DFT results

At the r2SCAN on HSE06 geometries level, Si on Hf's site next to Ta on Hf's site in HfO2 in Pca21 (charge -2, spin 1/2, about C1 symmetry, nucleus: O with 1 Ta at 1.99 Å and 2 Hf at 2.05 to 2.15 Å, 1.99 Å from the atom with the most spin) (remark: the electron may be partly the host's own) shows a nuclear quadrupole coupling constant of ¹⁷O of 1.67 MHz and a Voronoi spin population of the atom of 0.028 electrons.
According to r2SCAN+rVV10, the reaction Si-O-H* + ZrCl4 → Si-O-ZrCl3* + HCl (next cycle's ligand exchange; following O-H* + SiCl4 → O-SiCl3* + HCl and then O-SiCl3* + H2O → O-SiCl2(OH)* + HCl and then O-SiCl2(OH)* + H2O → O-SiCl(OH)2* + HCl and then O-SiCl(OH)2* + H2O → O-Si(OH)3* + HCl; the grafted Si is bonded to one O of the surface) on α-cristobalite SiO2(101) with 4.9 single silanols per nm² (1.63 nm² cell) has a saddle-point distance R(H···Cl) of the bond formed in the reaction of 1.37 angstrom, a saddle-point distance R(Zr···O) of the bond formed in the reaction of 2.05 angstrom, a TS bond length of the scissile O-H bond of 1.55 angstrom, a TS bond length of the scissile Zr-Cl bond of 2.79 angstrom and a lower limit for the imaginary reaction-coordinate frequency of the activated complex of 223 cm-1.